Computed values

SevenNet-0 (machine-learned potential) gives TiAlC$_{2}$ (P4/mmm, no. 123) a ΔH$_{f}$ of -0.2 eV per atom.